HSE06 run on NbRh3In2 [P4/mmm] (remark: without LO-TO splitting) finished: top zone-centre optical mode = 226 1/cm
PBEsol run on ScCuPb [F-43m] finished: lowest optical phonon frequency at Γ (imaginary shown as negative) = 161.0 1/cm
HSE06 run on tetragonal Sc₂CoIn [P4/mmm, #123], -1.5% biaxial strain in the (100) plane, other dimensions held finished: lowest optical phonon frequency at Γ (imaginary shown as negative) = 128.7 1/cm
LDA run on rhombohedral Ta₆C₃N [R3, #146] (remark: doubtful: it includes the strain energy of another functional's geometry) finished: formation energy = -0.8 eV atom⁻¹
LDA run on orthorhombic Au₂AgCu [Immm, #71] finished: average DOS within approximately ±0.2 eV of the Fermi level = 0.260 states/eV per atom, avg. Fermi velocity v_F = 11.11 10⁵ m/s
r2SCAN+rVV10 run on orthorhombic CaPdCoP₂ [F222, #22] finished: magnetic moment = 0.3 μ_B/atom
SCAN run on orthorhombic SnSiO₄ [P222₁, #17] finished: calculated E_g = 3.6 eV
r2SCAN run on hexagonal KIF₂ [P6₃/mmc, #194], +1.5% biaxial strain in the (10-10) plane (remark: without LO-TO splitting) finished: top zone-centre optical mode = 464 1/cm
HISS run on orthorhombic Ir₆Zn₃ZrAl₂ [Immm, #71], +0.75% biaxial strain in the (100) plane finished: mean atomic volume = 14 Å³ per atom
PET-OMat-S (machine-learned potential) run on monoclinic MgLi₂SnSSe₃ [Cm, #8] finished: mean atomic volume = 25 Å³ per atom
GW (G0W0 from r2SCAN) run on CsZnP [P63/mmc] finished: calculated E_g = 1.3 eV
HSE06 run on trigonal Hf₂TaC₃ [P3̄m1, #164] finished: average DOS within approximately ±0.2 eV of the Fermi level = 0.181 states/eV per atom, modulus of rigidity (Hill average) = 225.4 GPa, polycrystalline Young's modulus (Hill) = 533.9 GPa, single-crystal elastic constant C11 = 576.1 GPa, single-crystal elastic constant C12 = 128.8 GPa, single-crystal elastic constant C13 = 140.7 GPa
SCAN+rVV10 run on orthorhombic Sr₂CdO₃ [Immm, #71] (remark: doubtful) finished: directional harmonic mean hole mass ⟨1/m_h*⟩⁻¹ = 1.143 mₑ
PBEsol run on cubic CdHg₃Te₄ [P4̄3m, #215] finished: lattice thermal conductivity at 300 K, averaged over x, y and z = 1.484 W m-1 K-1, average lattice thermal conductivity of the isotopically pure crystal at 300 K = 1.489 W m-1 K-1
r2SCAN run on Mg5In [P-62m] finished: density ρ = 2.910 g/cm3, avg. NN distance r_NN = 3.155 angstrom, a-axis lattice constant = 5.504 angstrom, c = 5.140 angstrom, mean distance d_avg of the 12 nearest atoms from the Mg site = 3.168 angstrom
LDA run on tetragonal CuAl₂AsS₂ [I4̄m2, #119], on the lattice of CuAl2AsSe2 finished: calculated lowest direct bandgap = 0.668 eV
GW (G0W0 from HSE06) run on monoclinic HgAl₂Se₂Te₂ [C2, #5] finished: calculated lowest direct bandgap = 2.377 eV
BLYP run on orthorhombic LaIrCu [Imma, #74] finished: average DOS within approximately ±0.2 eV of the Fermi level = 0.481 states/eV per atom
PBEsol run on orthorhombic CaMgO₂ [Pmmn, #59], +2.4% biaxial strain in the (001) plane finished: lowest optical phonon frequency at Γ (imaginary shown as negative) = -64.89 1/cm, ⟨ε_∞⟩ = 3.693, isotropically averaged refractive index n(λ → ∞) = 1.922
PBEsol run on trigonal ZrPdTe₄ [P3̄m1, #164] finished: average DOS within approximately ±0.2 eV of the Fermi level = 0.330 states/eV per atom, modulus of rigidity (Hill average) = 25.50 GPa, polycrystalline Young's modulus (Hill) = 63.87 GPa, single-crystal elastic constant C11 = 96.14 GPa, single-crystal elastic constant C12 = 31.42 GPa, single-crystal elastic constant C13 = 22.69 GPa
PBEsol run on Zn2GeSiN4 [I-42m] finished: formation energy = -0.5 eV atom⁻¹
HSE06 run on monoclinic MnGaP₂O₈ [C2, #5] finished: magnetic moment = 0.3 μ_B/atom
r2SCAN+D3(BJ) run on Zn6Te5S [Cm], +2% biaxial strain in the (001) plane, other dimensions held finished: avg. NN distance r_NN = 2.545 angstrom, shortest Te–neighbor distance in the first coordination shell = 2.629 angstrom, longest Te–X distance (X = first-shell neighbor) = 2.827 angstrom
r2SCAN run on orthorhombic Sc₃Se₂S [Cmcm, #63] finished: Se–neighbour distance averaged over the 6 closest atoms = 2.740 angstrom